Within LDA, a freestanding sheet of 1T-CrTe2 [P-3m1] (2 layers) is found to have a work function φ of 5.25 eV.
Within r2SCAN+rVV10, the point defect Ru_Pd (next to 12 Pd) in Pd2Pt [P-3m1] (1 in 16) (remark: doubtful) is found to have a density of states within about 0.4 eV of the Fermi energy of 1.480 states/eV per atom.
Within PBEsol, a freestanding sheet of Sb2SeTe2 is found to have a computed maximum bandgap in the neighbourhood of the Fermi energy of 0.588 eV and a computed E_LUMO − E_HOMO of 0.588 eV.
The (0001) surface plane of GaRu3 [P6_3/mmc] (10.8 Å film) was studied in LDA (VWN), where its density of states within about 0.2 eV of the Fermi energy equals 1.312 states/eV per atom.
Within rSCAN, the (11-20) surface plane of SnGe2SeTe2 [P3m1] (4.2 Å film) is found to have a computed energy gap of 0.82 eV.
The (010) surface plane of AlIn3As4 [Cm] (10.5 Å film) was studied in LDA, where its computed smallest direct gap equals 0.853 eV.
Within PBEsol, the (001) surface of TiB [Pnma] (6.8 Å film) is found to have a work function φ of 3.69 eV.
Within PBE, the point defect Va_P^× (next to 1 Al and 3 Ga) in Al3Ga3P2As4 [P3m1] (36-atom cell) (remark: doubtful) is found to have a total spin moment per cell of 0.491 μ_B and a maximum spin magnetic moment on a single atom of 0.041 μ_B.
Within PBE, Nb3TaC3 [R3m] (under +1.5% of biaxial strain in the (0001) plane (on the ordered crystal's own axes)) is found to have an a-axis lattice constant of 3.187 Å and a lattice parameter c of 30.46 Å.
The (010) surface plane of NiPd2IrGe2 [P2_1/m] (5.7 Å film) was studied in PBE, where its specific surface energy equals 1.45 J/m².
Within MACE-MPA-0+D3(BJ) (machine-learned potential), the (11-20) surface plane of Zn3MgO4 [P3m1] (4.9 Å film) is found to have a specific surface energy of 1.38 J/m².
Within PET-OMAD-S (machine-learned potential), GeSi9C2 [P3m1] is found to have a Hill-averaged shear modulus G_H of 53.80 GPa, an E_Hill of 136.6 GPa, a single-crystal elastic constant C11 of 162.7 GPa, a single-crystal elastic constant C12 of 45.21 GPa, a single-crystal elastic constant C13 of 62.43 GPa and a single-crystal elastic constant C33 of 244.0 GPa.
Within PW91, the (010) surface plane of Ni2GeSi [P2_1/m] (6.8 Å film) is found to have a density of states within about 0.2 eV of the Fermi energy of 0.446 states/eV per atom.
Within r²SCAN, VTiC2 [P4/mmm] is found to have an incompressibility of 290 GPa.
The (001) surface plane of rock-salt SrO [Fm-3m] (15.6 Å film) was studied in PBE, where its specific surface energy equals 0.51 J/m².
The point defect Va_Hf^× in TiHfO4 [C2/m] (36-atom cell, from the pure elements) was studied in MACE-MPA-0 (machine-learned potential), where its formation enthalpy equals 12.92 eV.
Ti3NbLi4 [Im-3m] was studied in PBEsol, where its D_calc equals 3.626 g/cm³, its average nearest-neighbor distance equals 2.699 Å, its a-axis lattice constant equals 6.232 Å, its mean interatomic distance between niobium and its 8 nearest neighbouring atoms equals 2.699 Å and its mean interatomic distance between titanium and its 8 nearest neighbouring atoms equals 2.699 Å.
Within PBE+D3(BJ), MoSeTe [P6_3mc] is found to have a formation energy per atom of -0.45 eV per atom.
The point defect As_Ca^× in Pd2CaAs2 [I4/mmm] (25-atom cell) was studied in optB88-vdW, where its density of states within about 0.4 eV of the Fermi energy equals 0.437 states/eV per atom.
In2AlSb3 [P3m1] was studied in PBEsol, where its a-axis lattice constant equals 4.529 Å, its lattice parameter c equals 11.07 Å, its D_calc equals 5.253 g/cm³, its average nearest-neighbor distance equals 2.741 Å and its shortest nearest-neighbor distance equals 2.664 Å.
The (11-20) surface plane of AlGaN2 [P3m1] (7.9 Å film) was studied in r2SCAN+D3(BJ) (remark: doubtful: it includes the strain energy of another functional's geometry), where its specific surface energy equals 2.45 J/m².
The (100) surface plane of La2Na2Sb2O [Imm2] (9.4 Å film) was studied in PBE, where its conduction band minimum below the vacuum level equals 2.75 eV.
Within PBEsol, the point defect Sb_Fe^× in FeSb2 [I4/mcm] (24-atom cell) is found to have an average outward movement of the atoms coordinating the defect site of 0.180 Å and a greatest distance moved by any host atom of 0.206 Å.
Within PBEsol, the point defect Va_Na^× (next to 1 Br and 5 Cl) in Na6Cl5Br [C2/m] (36-atom cell) is found to have an average outward movement of the atoms coordinating the defect site of 0.081 Å and a greatest distance moved by any host atom of 0.169 Å.
CdNi3Ti3Si2 [Amm2] was studied in MACE-MPA-0 (machine-learned potential) (remark: doubtful: the cell and its end members may not have kept one structure), where its alloy formation enthalpy from the P-62m parent compounds TiNiCd and TiNiSi equals 10.66 meV/atom.
Ag2CuAl [Cm] was studied in LDA, where its density of states within about 0.2 eV of the Fermi energy equals 0.269 states/eV per atom and its average Fermi velocity equals 10.40 10⁵ m/s.
The point defect Va_In^× in In2SbAs [P-4m2] (32-atom cell, from the pure elements) was studied in PBEsol (remark: doubtful), where its formation enthalpy equals 2.10 eV.
Within PET-MAD-S 1.6 (machine-learned potential), the (010) surface plane of TiZrSi2 [P2_1/m] (5.5 Å film) is found to have a specific surface energy of 1.97 J/m².
Within PBEsol, the (110) surface plane of B2 FeCo [Pm-3m] (4.0 Å film) is found to have an average nearest-neighbor distance of 2.346 Å, a geometric slab thickness excluding atomic radii of 1.987 Å and a shortest nearest-neighbor distance of 2.346 Å.
Within PBE, the (100) surface plane of MnTiBa2Sb4 [I-4m2] (4.4 Å film) is found to have an average nearest-neighbor distance of 2.920 Å, a geometric slab thickness excluding atomic radii of 5.697 Å and a shortest nearest-neighbor distance of 2.620 Å.
A freestanding sheet of PtSnS4 [C2/m] (2 layers) was studied in rev-vdW-DF2, where its ionization energy equals 6.19 eV.
Within PBEsol, the (100) surface of TiNiGe [Pnma] (9.3 Å film) is found to have a specific surface energy of 2.53 J/m².